{"formula": "AgZn₂InS₄", "sg": "I4̄2m", "case": "zinc-on-silver antisite defect, in the growth limit that most favours this defect", "xc": "r2SCAN with HSE06 band edges", "formation energy with Fermi level at valence band top (charge +1) [eV]": -1.06, "formation energy with Fermi level at valence band top (charge 0) [eV]": 1.08}
{"formula": "Ca2Ti3O8", "sg": "C2/m", "case": "Li on Ca's site, in the growth that favours it most", "xc": "r2SCAN with HSE06 band edges", "formation energy with Fermi level at valence band top (charge +2) [eV]": 0.20, "formation energy with Fermi level at valence band top (charge +1) [eV]": 1.01, "formation energy with Fermi level at valence band top (charge -1) [eV]": 3.05}
{"formula": "K₄Na₂Si₆O₁₅", "sg": "C2/c", "case": "potassium self-interstitial, in the growth limit that most favours this defect", "xc": "r2SCAN with HSE06 band edges", "remark": "further charges may be stable", "formation energy with Fermi level at valence band top (charge +1) [eV]": -3.47}
{"formula": "I-Cu₂WS₄", "case": "tungsten vacancy, in the growth limit that most favours this defect", "xc": "r2SCAN+rVV10 with HSE06 band edges", "remark": "further charges may be stable", "formation energy with Fermi level at valence band top (charge 0) [eV]": 2.12, "formation energy with Fermi level at valence band top (charge -1) [eV]": 3.69, "formation energy with Fermi level at valence band top (charge -2) [eV]": 5.96}
{"formula": "IrS₂", "sg": "Pnma", "case": "arsenic-for-sulfur substitution, Wyckoff position 4c at (0.26, 0.25, 0.68), growth conditions giving the defect its lowest formation energy", "xc": "r2SCAN with HSE06 band edges", "formation energy with Fermi level at valence band top (charge 0) [eV]": 1.07, "formation energy with Fermi level at valence band top (charge -1) [eV]": 1.13}
{"formula": "Sr₃(BO₃)P", "sg": "P6₃/mmc", "case": "beryllium-for-boron substitution, in the growth limit that most favours this defect", "xc": "r2SCAN with HSE06 band edges", "remark": "further charges may be stable", "formation energy with Fermi level at valence band top (charge 0) [eV]": 1.54, "formation energy with Fermi level at valence band top (charge -1) [eV]": 1.98}
{"formula": "Y3BiO7", "sg": "P-1", "case": "Cl on O's site, site 2i at 0.07 0.65 0.62, in equilibrium with the phases into which the crystal would decompose", "xc": "r2SCAN with HSE06 band edges", "remark": "further charges may be stable", "formation energy with Fermi level at valence band top (charge +1) [eV]": 0.94, "formation energy with Fermi level at valence band top (charge 0) [eV]": 2.82, "formation energy with Fermi level at valence band top (charge -1) [eV]": 4.62}
{"formula": "pyrite-type MgTe₂", "case": "arsenic-for-tellurium substitution, in the growth limit that most favours this defect", "xc": "r2SCAN+rVV10 with HSE06 band edges", "formation energy with Fermi level at valence band top (charge 0) [eV]": 1.65, "formation energy with Fermi level at valence band top (charge -1) [eV]": 1.70}